We ran rev-vdW-DF2 on SiTe [Cmc21] (+1.5% uniaxial strain along [001]) and found that its electron effective mass is 0.21 electron masses.
When TiSn2Pt2S10 [P3m1] is calculated with mBEEF, the electron effective mass is 1.15 electron masses.
When B5P2AsSb2 [P1] (P1 order with 56% unlike pairs) is calculated with TASK, the electron effective mass is 0.28 electron masses.
When C5H5BrClN [Pca21] is calculated with DFT-LDA, the electron effective mass is 3.42 electron masses.
When ferroelectric LiTaO3 (shear strain of +2.25% between the [0001] and [11-20] directions) is calculated with HSE06 hybrid DFT, the electron effective mass is 0.87 electron masses.
When CdS [R3m] (uniaxial strain ∥ [1-100]: -3%) is calculated with DFT (PBEsol), the electron effective mass is 0.12 electron masses. In experiments on unstrained CdS (wurtzite, P63mc), the electron mass is 0.21 m_e (300 K).
We ran HLE16 on Rb2MgCdF6 [Fm-3m] (biaxially strained by +2% in the (001) plane) and found that its electron effective mass is 0.83 electron masses.
We ran r2SCAN meta-GGA on andalusite (Al2SiO5) (8 GPa) and found that its electron effective mass is 0.48 electron masses.
We ran HSE06+D3 on gamma-GaSe (+1.5% strain along [11-20], no Poisson relaxation) and found that its electron effective mass is 0.15 electron masses. When unstrained GaSe (phase not stated) is measured, the electron mass is 0.17 m_e (in the basal plane, direct-gap conduction band minimum).
When RbK2Cu3P2 [R-3m] (+1.5% uniaxial strain along [11-20]) is calculated with DFT-LDA (remark: doubtful), the electron effective mass is 0.41 electron masses.
We ran r2SCAN+D3(BJ) on C7H7ClN2S [P-1] (2 GPa) (remark: doubtful) and found that its electron effective mass is 3.63 electron masses.
We ran DFT (PBEsol) on ZnWO4 [P2/c] (+2% biaxial strain in the (010) plane) and found that its electron effective mass is 1.75 electron masses.
When otavite (CdCO3) [R-3c] is calculated with r2SCAN meta-GGA, the electron effective mass is 0.54 electron masses.
When KLiWO4 [I-4] is calculated with DFT (PBEsol), the electron effective mass is 0.80 electron masses.
We ran TASK on C12H12N2Te2 [P-1] (at 4 GPa) and found that its electron effective mass is 0.84 electron masses.
We ran HSE06+D3(BJ) on C7H5Br2NO2 [P-1] (remark: doubtful) and found that its electron effective mass is 5.02 electron masses.
We ran r2SCAN meta-GGA on PbBiAsO5 [P-1] and found that its electron effective mass is 0.63 electron masses.
We ran TASK on stannite Cu2CdSiTe4 and found that its electron effective mass is 0.24 electron masses.
We ran r2SCAN+D3(BJ)-ATM on Mg4Se2I3Br [Cm] (remark: doubtful) and found that its electron effective mass is 0.40 electron masses.
We ran HSE06 hybrid DFT on K3NbSe2Te2 [Fmm2] and found that its electron effective mass is 0.97 electron masses.
When Cs2Te3 [Cmc21] (+2% uniaxial strain along [100], other dimensions held) is calculated with SCAN, the electron effective mass is 0.42 electron masses.
When ScKSnS4 [Imma] is calculated with r2SCAN meta-GGA, the electron effective mass is 0.29 electron masses.
We ran OFR2 on C6H18N8O6Te2 [P-1] and found that its electron effective mass is 2.73 electron masses.
When C5H4N2O3Te2 [P-1] is calculated with rVV10 (remark: doubtful: the cell isn't fully relaxed), the electron effective mass is 1.93 electron masses.
We ran HSE06 hybrid DFT on Ba2Zn2PSbO [Cm] (at the lattice parameters of Ba2Zn2PAsO) and found that its electron effective mass is 0.26 electron masses.
When In2HfZrF10 [Cm] is calculated with DFT (PBEsol) (remark: doubtful), the electron effective mass is 2.86 electron masses.
We ran HSE06 hybrid DFT on SrMg2P2 [I4/mmm] (at the lattice parameters of BaMg2P2) and found that its electron effective mass is 0.30 electron masses.
We ran HSE06 hybrid DFT on Zn2OCl2 [Fddd] (uniaxial strain ∥ [001]: +1%) and found that its electron effective mass is 0.32 electron masses.
When CdCN2 [R-3m] (biaxially strained by -2.4% in the (0001) plane) is calculated with GLLB-SC, the electron effective mass is 0.73 electron masses.
When bromoform (CHBr3) [P6_3] (2 GPa) is calculated with r2SCAN meta-GGA, the electron effective mass is 1.14 electron masses.
When Cu4Hf2Te5S [Cm] is calculated with SCAN+rVV10, the electron effective mass is 1.29 electron masses.
We ran BEEF-vdW on TlVF8 [Amm2] (uniaxial strain ∥ [001]: +1%) and found that its electron effective mass is 0.56 electron masses.